First-principles data

## hexagonal GaMn₃
DFT-r2SCAN results
calculated band-gap energy: 0.00 eV
expt.: GaMn3 (tetragonal DO22, I4/mmm): band gap 0 eV (a metal, no gap)